First-principles data

* Nb3Te (Pm-3n): r²SCAN plasma energy 4.6 eV, root mean square Fermi speed 0.54 ×10⁶ m/s, coupling weighted logarithmic mean phonon energy 19 meV, coupling weighted root mean square phonon energy 20 meV, lambda times mean square phonon energy 260 meV², phonon energy below which half of lambda lies 19 meV
* Mo2C (P-31m): r²SCAN plasma energy (a) 4.7 eV, plasma energy (c) 4.6 eV
* ThPtGa (P-62m): r²SCAN plasma energy 2.9 eV, root mean square Fermi speed 0.41 ×10⁶ m/s, states of both spins at Fermi level 0.39 per eV per atom, electron phonon coupling lambda 0.34, transport electron phonon coupling 0.35, phonon energy below which half of the transport coupling lies 10 meV
* NdTl3 (Pm-3m): r²SCAN plasma energy 6.0 eV, root mean square Fermi speed 0.89 ×10⁶ m/s, states of both spins at Fermi level 0.48 per eV per atom, electron phonon coupling lambda 0.57, transport electron phonon coupling 0.58, phonon energy below which half of the transport coupling lies 7.2 meV
* Zr5Ge3 (P63/mcm): r²SCAN plasma energy (a) 2.4 eV, plasma energy (c) 3.5 eV
* CaZnGa3 (I-4m2): r²SCAN plasma energy 5.2 eV, root mean square Fermi speed 0.99 ×10⁶ m/s, states of both spins at Fermi level 0.20 per eV per atom, electron phonon coupling lambda 0.33, transport electron phonon coupling 0.32, phonon energy below which half of the transport coupling lies 14 meV
* A7 P (R-3m): r²SCAN plasma energy 3.2 eV, root mean square Fermi speed 0.67 ×10⁶ m/s, states of both spins at Fermi level 0.14 per eV per atom, electron phonon coupling lambda 0.46, transport electron phonon coupling 0.47, phonon energy below which half of the transport coupling lies 21 meV
* Mg2Rh4GaSn (P4/mmm): r²SCAN plasma energy 4.5 eV, root mean square Fermi speed 0.70 ×10⁶ m/s, states of both spins at Fermi level 0.23 per eV per atom, electron phonon coupling lambda 0.07, transport electron phonon coupling 0.08, phonon energy below which half of the transport coupling lies 18 meV